Simulation summary

Calculations on ordered In1.5Al0.5NP (space group Pm) with r2SCAN yield a mean atomic volume of 20.7 Å³ per atom. Calculations on Hf7TiRu2 (space group P1) with r2SCAN yield a mean atomic volume of 19.4 Å³ per atom.